Calculated properties

- orthorhombic SnCaBa in Pnma, no. 62, (010) facet, 10.5-Å-thick slab: HISS calculated minimum direct energy gap 0.779 eV
- TiSn3S8 in P2/m, sheet, 2 layers: N12-SX calculated minimum direct energy gap 1.926 eV
- CsHO in Pnma, (100) surface, 8.8 Å film: r2SCAN+rVV10 calculated minimum direct energy gap 3.300 eV
- monoclinic AlNaAsO₄F in C2/c, no. 15, (010) facet, 8.5-Å-thick slab: N12-SX calculated minimum direct energy gap 1.677 eV